low-density amorphous structure of InGaZnO4 at 4.75 grams per cubic centimetre, Ga atom (bonded to 4 O; to 5 O without the defect; 2.20 Å from the defect) at an O vacancy (charge 0; the missing O was bonded to 1 In, 1 Ga and 2 Zn; nearest metals Zn at 2.1 Å, Ga at 2.2 Å, In at 2.3 Å, Zn at 2.4 Å and Zn at 3.0 Å); LAK on r2SCAN geometries (remark: such values missed their lab check; a learned potential made the glass); ⁷¹Ga QCC (C_Q) 26.9 MHz